Calculated properties

RhAu₃ [Pm3̄m, #221] was studied in SCAN+rVV10, where its volume equals 16 Å³ per atom.
Ge₂CN₄ [Aea2, #41] was studied in PET-OMAD-S (machine-learned potential), where its volume equals 15 Å³ per atom.
B₂NP [Pmn2₁, #31] was studied in r2SCAN, where its volume equals 9 Å³ per atom.
Within PBEsol, Pd₃HfSe₅ [R3, #146] is found to have a volume of 19 Å³ per atom.
Within PBEsol, KNa₃Te₂ [P4̄m2, #115] is found to have a volume of 35 Å³ per atom.
Within HSE06, SnGe₂C₂ [Imm2, #44] is found to have a volume of 16 Å³ per atom.
Within SevenNet-l3i5 (machine-learned potential), Y₃GeTe₂ [C2/m, #12] is found to have a volume of 28 Å³ per atom.
Zr₂TiSe₃H₃I₃ [Cm, #8] was studied in HSE06+D3, where its volume equals 20 Å³ per atom.
Within r2SCAN, AlGa3AsSb3 [Pmm2] is found to have a volume of 27 Å³ per atom.
Within SevenNet-0 (machine-learned potential), InSn₃C₃N [Pm, #6] is found to have a volume of 16 Å³ per atom.
KLaPbF6 [P3] was studied in PET-MAD-S 1.6 (machine-learned potential), where its volume equals 16 Å³ per atom.
Na₃TeO₃F₃ [R3, #146] was studied in SevenNet-l3i5 (machine-learned potential), where its volume equals 14 Å³ per atom.